Computed values

[B2GP-PLYP-D3(BJ)//ωB97X-D3(BJ)] the gas-phase dissociative ionization e⁻ + SiMe3(acac) → SiMe2(acac) + CH3⁺ + 2 e⁻, acac: acetylacetonato (remark: not checked against measurements): reaction threshold energy from thermochemistry at 0 K = 11.60 eV
[PBE0-D3(BJ)//ωB97X-D3(BJ)] dissociative electron ionisation of an isolated Mo(C2H4)(CO)4 molecule into Mo(C2H4)(CO)3⁺, neutral CO and 2 outgoing electrons (remark: not checked against measurements): reaction threshold energy from thermochemistry at 0 K = 9.31 eV